Cr₂Sr₃O₈ in R3̄m; r2SCAN+rVV10; cohesive energy per atom 5.54 eV/atom
AuRbCl₄ in C2/c, structure relaxed with r2SCAN+rVV10; HSE06; theoretical direct gap Eg^dir 3.19 eV
phenacite-type MoLi₂O₄; vdW-DF2; longitudinal sound speed cl 4.95 km s⁻¹; transverse elastic wave velocity 2.56 km s⁻¹; Debye temp. 351 K
wulfenite (PbMoO4) in I41/a; SCAN; B0 70 GPa; vs expt.: bulk modulus = 72 GPa
In₂La₂BaS₇ in Pbam; PBE+D3; V/N 24.0 Å³/atom
corundum-type Ta₂Mg₄O₉; HSE06+D3; E_f -2.98 eV/atom
triclinic WCuO₄ in P1̄; PBE0; single-crystal elastic constant C33 186 GPa; single-crystal elastic constant C44 79.0 GPa; single-crystal elastic constant C66 72.8 GPa
Au₂LaGe₂ in I4/mmm; vdW-DF3-opt2; longitudinal sound speed cl 3.54 km s⁻¹; transverse elastic wave velocity 1.71 km s⁻¹; Debye temp. 207 K